First-principles data

HSE06 hybrid DFT run on Mn₃Sn₂ (space group Pnma), -2.25% biaxial strain in the (001) plane finished: net magnetic moment μ = 2.47 μB per atom
DFT-LDA run on Fe₄PdAl₅ (space group P4/mmm) finished: net magnetic moment μ = 0.19 μB per atom
PBEsol+SOC run on VAsSiO (space group Pmma) finished: net magnetic moment μ = 0.33 μB per atom
r2SCAN meta-GGA run on CoAu₄Cu₃ (space group Pmmm) finished: net magnetic moment μ = 0.26 μB per atom
GGA-PBEsol run on KMn₂Br₇ (space group Cmmm) (remark: not the ground state) finished: net magnetic moment μ = 0.80 μB per atom
rVV10 run on TaVZr2Se8 (space group P-1) finished: net magnetic moment μ = 0.16 μB per atom
r2SCAN meta-GGA run on Fe3Pt2PdNi6 (space group Pmm2) finished: net magnetic moment μ = 1.27 μB per atom
WC run on Fe₂CoPt (space group I4/mmm) finished: net magnetic moment μ = 1.76 μB per atom
r2SCAN+rVV10 run on manganese monoselenide (MnSe) (space group R3̄m) finished: net magnetic moment μ = 0.00 μB per atom
DFT-LDA run on MnNi4 (space group I4/m) finished: net magnetic moment μ = 0.30 μB per atom; vs measured: Ni0.8Mn0.2 (alloy): saturation moment per atom = 0.43 μB (96 K, at elevated temperature, not extrapolated to 0 K, magnetization)
HSE06 hybrid DFT run on double perovskite Sc₂MnNiO₆ finished: net magnetic moment μ = 0.50 μB per atom
r2SCAN meta-GGA run on TiCo₂ (space group I4₁/amd) (remark: doubtful) finished: net magnetic moment μ = 0.38 μB per atom
HSE06 hybrid DFT run on K₂VI₅Br (space group I4mm) finished: net magnetic moment μ = 0.11 μB per atom
DFT-LDA run on manganese aluminum (MnAl) (space group Pm3̄m), +2.4% biaxial strain in the (001) plane, other dimensions held finished: net magnetic moment μ = 0.91 μB per atom
HSE06 hybrid DFT run on LiCrS₂ (space group C2/m) finished: net magnetic moment μ = 0.00 μB per atom
DFT-LDA run on TiOsFeAl (space group F4̄3m), +1.2% biaxial strain in the (001) plane finished: net magnetic moment μ = 0.16 μB per atom